DFT results

r²SCAN+rVV10//rev-vdW-DF2 run on reaction Ru(Me-amd)* + O* → Ru(CH3NC(CH3)NCH2)* + OH* on Ru(0001), Me-amd: N,N'-dimethylacetamidinate (remark: the same calculation in rev-vdW-DF2 missed its lab check; the barrier may be too low, as DFT didn't follow the whole path) finished: energy barrier measured from the isolated adsorbed reactants = 1.92 eV